DFT results

1. Ga2Al2AsSb3 (R3m): r²SCAN formation energy -0.30 eV/atom
2. trigonal ordered TiS0.5Se1.5 (P-3m1), P-3m1 ordered phase, 25% dissimilar pairs: vdW-DF-C09 formation energy -1.35 eV/atom
3. trigonal AgNa2I3 (P-3m1): GGA-PBEsol formation energy -1.03 eV/atom
4. trigonal ordered Ge0.75Sn0.25 (P3m1): PBE+D3(BJ) formation energy 0.06 eV/atom
5. tetragonal Hf2LaNaO6 (P4/mmm): optB88-vdW (remark: doubtful: it includes the strain energy of another functional's geometry) formation energy -3.59 eV/atom
6. MgCd3Hg3Te7 (R3m): RPBE (remark: doubtful: it includes the strain energy of another functional's geometry) formation energy -0.40 eV/atom
7. orthorhombic V3NbO8 (Cmmm): GGA-PBE (remark: doubtful: it includes the strain energy of another functional's geometry) formation energy -2.39 eV/atom
8. Hf2S3Se (P3m1): PBE+D3(BJ) formation energy -1.60 eV/atom
9. tetragonal CrTiCa2O6 (P4/mmm): GGA-PBE (remark: doubtful: it includes the strain energy of another functional's geometry) formation energy -2.71 eV/atom
10. trigonal MoHfN2 (P3m1): GGA-PBEsol formation energy -1.06 eV/atom
11. hexagonal Zr5HfN6 (P-6m2): MACE-MPA-0 (machine-learned potential) formation energy -1.71 eV/atom
12. TaPbCSn (P3m1): GGA-PBEsol (remark: doubtful: it includes the strain energy of another functional's geometry) formation energy 1.22 eV/atom